Task: estimate the HSE06 ΔSCF on r²SCAN geometries result for an O atom (neighbours Ga at 1.83 Å (which has 4 O), In at 2.09 Å (5 O), In at 2.19 Å (5 O)) in low-density a-InGaZnO$_{4}$ (ρ = 5.24 g/cm³) (undefected host, quenched structure no. 4) (remark: not checked against measurements; a learned potential made the glass).
Answer: ΔBE(O 1s) relative to the O mean in the defect-free film -0.04 eV

Task: estimate the scalar-relativistic MP2 result for the Mg–Si pair (neutral atoms, isolated) (lowest-lying state found, measured from the free-atom dissociation limit) (remark: not checked against measurements).
Answer: interaction energy at a separation of 0.35 Å 1110.7 eV, interaction energy at a separation of 0.4 Å 811.3 eV, interaction energy at a separation of 0.45 Å 619.6 eV, interaction energy at a separation of 0.5 Å 491.7 eV, interaction energy at a separation of 0.6 Å 288.3 eV and interaction energy at a separation of 0.7 Å 168.8 eV

Task: estimate the HSE06//r²SCAN+rVV10 result for the reaction NH2(surface) + HF(g) → F(surface) + NH3(g) on AlN(10-10), with one NH2 on each top Al and one H on each top N, after replacing 2.2 NH2 per nm² by F (0.93 nm² cell) (remark: not checked against measurements).
Answer: average reaction energy from zero to this coverage -1.48 eV and average ΔE of reaction over the coverage range from 1.1 per nm² to the present coverage -1.49 eV

Q: What does DFT (r2SCAN) give for an O atom (bonded to 3 In and 1 Zn; 3.30 Å from the defect) at an O vacancy (charge 0; the missing O was bonded to 1 In and 2 Zn; nearest metals In at 1.2 Å, Zn at 2.3 Å, Zn at 2.4 Å, In at 3.0 Å and Zn at 3.1 Å) in amorphous InGaZnO_x (In/Ga/Zn molar ratio 2/1/3) (remark: such values missed their lab check; a learned potential made the glass; includes a lasting rearrangement of the glass)?
A: The ¹⁷O quadrupolar coupling constant C_Q is 5.33 MHz and the η$_{Q}$ is 0.31.

Task: estimate the transition-state theory on optB88-vdW//r²SCAN+rVV10 result for the reaction [C2H5O]* + Ru(PhEt)(Et-chd) → [C2H5O]Ru(PhEt)* + Et-chd (Ru(PhEt)(Et-chd) = (1-ethyl-1,4-cyclohexadiene)(ethylbenzene)ruthenium) at a full inhibitor layer of ethanol (bound by EtOH → C2H5O* + ½ H2; 6.7 per nm²) on TiN(100) (clean surface) (supercell area 1.78 nm², p$_{gas}$ = 10 Pa) (remark: not checked against measurements; from a constrained structure, not a true saddle; its electronic state is in doubt; the final products' energy is unknown; with estimated vibrations).
Answer: common logarithm of the net per-site reaction rate in s⁻¹ at 150 °C, competition from other reactions ignored -63.1, common logarithm of the net per-site reaction rate in s⁻¹ at 250 °C, competition from other reactions ignored -51.3 and common logarithm of the net per-site reaction rate in s⁻¹ at 350 °C, competition from other reactions ignored -43.3

Task: estimate the DFT (r2SCAN) result for an In atom (bonded to 5 O; to 6 O without the defect; 2.50 Å from the defect) at an O vacancy (charge +2; the missing O was bonded to 2 In and 1 Zn; nearest metals In at 2.2 Å, In at 2.5 Å, Zn at 2.7 Å, Ga at 3.4 Å and Ga at 3.5 Å) in amorphous InGaZnO_x (In/Ga/Zn molar ratio 1/3/2) (remark: not checked against measurements; a learned potential made the glass; includes a lasting rearrangement of the glass; without the cell's charged background, about 0.2 eV higher per unit of positive charge; with the core hole its sign may differ).
Answer: initial-state contribution to the In 1s binding energy shift from the average over In atoms in the defect-free film 0.43 eV and In 1s binding energy shift in the initial-state approximation, relative to the same atom without the defect 0.58 eV

Q: What does LC-ωPBE-D3(BJ)/SMD//B3LYP-D4 with no outer waters give for the aqueous conversion of [Hf(C2H5NO2)(OH)2(H2O)3]²⁺ (distorted pentagonal bipyramidal, singlet, ligand bound by 2 carboxyl O, protonated at amine N) to [Hf(C2H5NO2)(OH)2(H2O)3]²⁺ (octahedral, singlet, ligand bound by 1 carboxyl O, protonated at amine N) (ligand, in any protonation state: glycinate) (remark: not checked against measurements)?
A: The Gibbs energy change under standard-state conditions at 25 °C is -6.5 kJ/mol.

Task: estimate the LAK on r²SCAN geometries result for an O atom (bonded to 2 In and 2 Zn; 3.00 Å from the defect) at interstitial H (charge -1; as H on metal; nearest metals In at 1.7 Å, In at 2.1 Å, Zn at 2.9 Å, Ga at 3.0 Å and In at 3.1 Å) in amorphous InGaZnO_x (In/Ga/Zn molar ratio 4/2/3) (remark: such values missed their lab check; a learned potential made the glass; usually not the lowest form at this charge).
Answer: ¹⁷O quadrupolar coupling constant C_Q 2.12 MHz

Task: estimate the rev-vdW-DF2 result for solid Ru(cod)(C6H4F2) (C6H4F2 has SMILES Fc1ccc(F)cc1) (molecular crystal, P212121, Z = 4 (primitive cell)).
Answer: ρ 1.852 g/cc, shortest unit-cell edge 6.351 Å, second largest of the lattice parameters a, b and c 7.643 Å and largest lattice constant 23.888 Å

Q: What does transition-state theory on rev-vdW-DF2//r²SCAN+rVV10 give for the reaction [C2H3O2]* + Zr(NMe2)4 → NMe2* + [C2H3O2]Zr(NMe2)3 (Zr(NMe2)4 = tetrakis(dimethylamido)zirconium) at a full inhibitor layer of acetic acid (bound by AcOH + OH* → C2H3O2* + H2O; 3.4 per nm²), less one molecule per cell, on a-SiO$_{2}$ with an OH site density of 4.1 sites/nm² (supercell area 1.45 nm², p$_{gas}$ = 10 Pa) (remark: not checked against measurements; an unconfirmed saddle; one patch of a glass that a learned potential made; the slab has a lower form; with estimated vibrations)?
A: The log10 of the forward rate constant from the adsorbed state (s⁻¹) at 250 °C is 9.6.

Q: What does HSE06 ΔSCF on r²SCAN+rVV10 geometries give for a Si atom (bonded to 2 H and Si, and to O of the surface) of intact adsorbed Si2H6 on OH-terminated m-HfO$_{2}$($\bar{1}$11) (terminal OH: 2.3 nm⁻², bridging OH: 2.3 nm⁻²) (adsorbed at an areal density of 0.76/nm²) (remark: its lab check passed, but had no case like this)?
A: The Si 2p3/2 core ionization energy (relative to the vacuum level of the surface with no adsorbate, calibrated using one experimental peak) is 105.82 eV.

Q: What does r²SCAN-D4//ωB97X-D3(BJ) give for the gas-phase dissociative ionization e⁻ + AsEt3 → AsEt2 + C2H5⁺ + 2 e⁻ (remark: not checked against measurements)?
A: The minimum energy thermochemically required for the reaction at 0 K is 10.66 eV.

Q: What does r²SCAN with HSE06 band edges give for a substitutional Si impurity at the O site (Si$_{\mathrm{O}}$) in yttrium aluminum garnet (Y$_{3}$Al$_{5}$O$_{12}$) (at the chemical-potential limit giving the lowest formation energy, Δμ(Si) = -0.02 eV, Δμ(O) = -5.45 eV (elemental references)) (remark: an unsure finite-size correction; not checked against measurements)?
A: The formation energy in the +6 charge state with the Fermi level at the valence band maximum is -14.51 eV, the formation energy in the +5 charge state with the Fermi level at the valence band maximum is -11.53 eV, the formation energy in the +4 charge state with the Fermi level at the valence band maximum is -10.16 eV, the formation energy in the +3 charge state with the Fermi level at the valence band maximum is -6.30 eV and the defect formation energy at mid-gap is 2.34 eV.

Q: What does ωB97M(2)//PBE0-D3(BJ) give for the gas-phase reaction SiF3Br → SiF3 + Br?
A: The BDE at 298 K is 414.1 kJ/mol.

Task: estimate the rev-vdW-DF2 result for NH$_{2}$ adsorbed on Ir(111) with a precoverage of 5.8 NH nm⁻² (simulation cell of 1.03 nm² in the surface plane).
Answer: shortest N–Ir bond length between adsorbate and surface 2.10 Å and N–H bond length in the adsorbate 1.02 Å

Q: What does DFT (PBEsol) give for Br at an interstitial site (Br$_{\mathrm{i}}$) in bixbyite In$_{2}$O$_{3}$ [#206] (lowest-energy structure on the migration pathway) (remark: a rival form or path lies close; not checked against measurements)?
A: The lowest of the three principal elastic dipole components, charge +1, Fermi level pinned to the VBM (positive = lattice dilation) is 17.0 eV, the middle eigenvalue of the elastic dipole tensor, charge state +1, E$_{F}$ at the valence band maximum (positive for lattice expansion) is 23.3 eV and the P$_{1}$ in the +1 charge state for E$_{F}$ = E$_{v}$ (elastic dipole principal values ordered P$_{1}$ ≥ P$_{2}$ ≥ P$_{3}$, positive for dilatation of the crystal) is 32.5 eV.

Q: What does DFT (r2SCAN) give for a substitutional H on an O site in amorphous indium gallium oxide (In/Ga = 2/1) (averaged across sites, E$_{F}$ at the CBM, relative to half the O$_{2}$ and half the H$_{2}$ energies) (remark: a learned potential made the glass; not checked against measurements)?
A: The defect formation energy, q = +1 is 2.90 eV.

Q: What does hybrid DFT (HSE06) give for a substitutional Al impurity at the Cd site (Al$_{\mathrm{Cd}}$) in wurtzite CdS (remark: this method missed its lab check)?
A: The highest stable charge q is 1 e and the lowest stable net charge is 0.00 e.

Task: estimate the harmonic transition-state theory on rev-vdW-DF2 result for the reaction RuI* → Ru* + I* on Ru/Si-terminated CsCl-type RuSi(110) (remark: this method missed its lab check on barriers).
Answer: log10(k$_{1}$/s⁻¹), forward step, T = 200 °C 6.9, log10(k$_{1}$/s⁻¹), forward step, T = 300 °C 7.9, log10(k$_{1}$/s⁻¹), forward step, T = 400 °C 8.5 and 300 °C reverse rate constant per site at unit coverages, log10(k/s⁻¹) 10.8

Q: What does ωB97M-V//r²SCAN+rVV10 give for the reaction Zn(CH3COO)2* + 2 H* (on O) → Zn vacancy holding 2 H + Zn(CH3COO)2(g) at a top Zn atom (originally bonded to 3 O) on clean wurtzite ZnO(10$\bar{1}$0) surface (lateral cell area of 1.34 nm²) (remark: not checked against measurements; a state may be metastable)?
A: The energy change on desorption of the etch product is 3.75 eV.

Q: What does harmonic transition-state theory on optB88-vdW//rev-vdW-DF2 give for SiHF$_{3}$* → SiHF$_{2}$* + F* on the Si-terminated (10$\bar{1}$1) surface of hexagonal MoSi$_{2}$ (remark: the same calculation in rev-vdW-DF2 missed its lab check on barriers; the surface itself rearranges; a pose with a barely broken bond is lower)?
A: The 300 °C reverse rate constant per site at unit coverages, log10(k/s⁻¹) is 4.1.

Task: estimate the optB88-vdW//rev-vdW-DF2 result for the reaction CO2* → CO* + O* on Mo(110) precovered with 10.7 O per nm² (1.12 nm² cell) (remark: the same calculation in rev-vdW-DF2 missed its lab check on clean surfaces' barriers; the layer has a lower arrangement that the search missed; any barrier to entering the layer is left out).
Answer: transition-state energy referenced to the vapour-phase reactant -0.19 eV

Q: What does CCSD(T)//ωB97X-D3(BJ) give for the gas-phase protolysis Si(CH3)3(N(CH3)2) + HCl → SiCl(CH3)2(N(CH3)2) + CH4?
A: The ΔH$_{rxn}$ at 298 K is -120.7 kJ/mol.

Task: estimate the DFT (LDA) result for Hf$_{0.5}$Zr$_{0.5}$O$_{2}$, polar orthorhombic phase (Pca21) (coherent with the (001) plane of the polar phase at -1% biaxial strain, in its own most stable orientation, one SQS supercell (Hf$_{16}$Zr$_{16}$O$_{64}$)) (remark: not checked against measurements).
Answer: energy relative to the polar orthorhombic Pca2_1 film 0.0 meV per formula unit

Task: estimate the rev-vdW-DF2 result for surface-bound Nb(CH$_{3}$)$_{3}$ on silicon-terminated NbSi$_{2}$(10$\bar{1}$2) (remark: the surface itself rearranges).
Answer: shortest Nb–Si bond length between adsorbate and surface 2.58 Å, shortest Nb-Nb bond length at the adsorbate/surface interface 2.98 Å, shortest C–Nb bond length between adsorbate and surface 2.51 Å, shortest H–Nb bond length between adsorbate and surface 2.23 Å and largest Nb-C bond length inside the adsorbate 2.27 Å

Task: estimate the transition-state theory on PBEsol with r²SCAN+rVV10's prefactor result for a niobium adatom on ruthenium (0001) (remark: the same calculation in r2SCAN+rVV10 missed its lab check on barriers).
Answer: hopping rate per path in the easiest direction at 25 °C 6000 s⁻¹, hopping rate per path in the easiest direction at 100 °C 330000 s⁻¹, hopping rate per path in the easiest direction at 250 °C 3.2e+07 s⁻¹ and hopping rate per path in the easiest direction at 400 °C 4e+08 s⁻¹

Task: estimate the DFT (r2SCAN) result for an In atom (neighbours O at 2.14, 2.14, 2.16, 2.17, 2.23 and 2.28 Å; nearest metal In at 3.25 Å; 4.87 Å from the defect) at an O vacancy holding two H (charge +1; as H2; the missing O was bonded to 3 Ga; nearest metals Ga at 1.8 Å, Ga at 2.2 Å, Ga at 2.3 Å, Ga at 3.3 Å and In at 3.4 Å) in amorphous In-Ga-O with In:Ga = 1:1 (remark: a learned potential made the glass; it may ionize in a larger cell; this form is never the stable one in HSE06).
Answer: s-projected atomic spin population (PAW sphere) 0.008 electrons, p-orbital spin population in the atom's PAW sphere 0.003 electrons and d contribution to the atomic spin moment inside the PAW sphere 0.001 electrons

Q: What does r²SCAN-D4/SMD//B3LYP-D4 give for the aqueous cleavage of the Si-H bond of Si(SiH3)3-H (a cluster model of silicon) by acid hydrolysis with H3O⁺ (with 3 extra water molecules treated explicitly, 1 mol L⁻¹ etchant, direct pathway involving no adduct) (remark: this method missed its lab check; probably too high, as the hydronium must stay beside the bond)?
A: The maximum Gibbs energy rise from the reactants or any minimum to a later transition state at 25 °C is 125.3 kJ/mol and the log10 of the Eyring rate constant per bond (s⁻¹) at 25 °C and 1 M etchant is -9.2.

Q: What does ωB97X-D3(BJ) give for the reactant complex of the gas-phase reaction Hf(CH3O)3Cp + SiH3OH → Hf(OSiH3)(CH3O)3 + CpH (singlet; second reactant: a molecular model of a lone silanol, in its smallest model; surface modeled: silica)?
A: The entropy relative to the separated reactants at 298 K and 1 bar is -206.4 J/(mol K), the O–Si bond length (additional bond between the reactants) is 1.92 Å, the O-Si Mayer bond order (extra bond between the reactants) is 0.54 and the overall charge on the first reactant's atoms by Hirshfeld (stockholder) partitioning is 0.09 e.

Q: What does r²SCAN ΔSCF on HSE06 geometries give for an O atom (bonded to 3 Zr at 2.09 to 2.20 Å; 3.2 Å from the defect's centre; 2.5 Å into the amorphous ZrO2 from the interface) at an O vacancy (charge +2; 0.3 Å into the amorphous Al2O3 from the interface) in a stack of a-ZrO$_{2}$ on a-Al$_{2}$O$_{3}$ (remark: atoms' shifts narrowly missed their lab check; one small model of the interface; includes a wider rearrangement of the stack; atoms move off their sites; the defect has rebonded away from its first site; not converged with the cell's size)?
A: The O 1s core-electron binding energy shift (ΔCEBE), zeroed at the interior average of the amorphous ZrO$_{2}$ film without the defect is 0.65 eV.

Q: What does transition-state theory on r²SCAN+rVV10 give for the reaction Si-O + NH3 → Si-NH2 + H-O of one molecule with one Si-O bond in hybrid organosilica glass (SiCOH) with CH$_{2}$ substituted for one in four bridging oxygens (simulation cell Si$_{32}$C$_{16}$O$_{48}$H$_{32}$) (single reaction site picked for a low TS: breaking bond 1.62 Å, first shell of attacked Si 4 O, first shell of leaving O 2 Si, angle at leaving atom 135°) (remark: not checked against measurements; the glass is a bond-switching model; no tunnelling or back reaction)?
A: The decadic logarithm of the kinetic prefactor in s⁻¹ with the zero-point vibrational term at 25 °C is 14.3, the log10 of the first-order rate constant in s⁻¹ at 400 °C for a molecule adjacent to the bond is 3.1, the log₁₀ of the pseudo-first-order rate constant per bond in s⁻¹, in equilibrium with gas at 1 bar and 400 °C is -4.0, the decadic logarithm of the kinetic prefactor in s⁻¹ with the zero-point vibrational term at 400 °C is 13.4, the log10 of the first-order rate constant in s⁻¹ at 900 °C for a molecule adjacent to the bond is 7.2 and the log₁₀ of the pseudo-first-order rate constant per bond in s⁻¹, in equilibrium with gas at 1 bar and 900 °C is 0.0.

Task: estimate the LAK ΔSCF on r²SCAN geometries result for a Ga atom (neighbours O at 1.82, 1.89, 1.90, 2.04 and 2.16 Å; nearest metal Ga at 3.03 Å; 2.69 Å from the defect) at interstitial H (charge +1; as a hydroxyl; nearest metals Ga at 2.4 Å, Ga at 2.5 Å, Ga at 2.7 Å, Ga at 3.1 Å and Ga at 3.3 Å) in amorphous Ga2O3 (remark: not checked against measurements; a learned potential made the glass; includes a lasting rearrangement of the glass; without the cell's charged background, about 0.2 eV higher per unit of positive charge).
Answer: ΔBE(Ga 2p) relative to the Ga mean in the defect-free film -0.13 eV